DFT results

When Zn2GeSiN4 (Pc) (-1.5% [001] uniaxial strain, lateral dimensions fixed) is calculated with LDA, the mh* (harmonic average over directions) is 1.080 m0.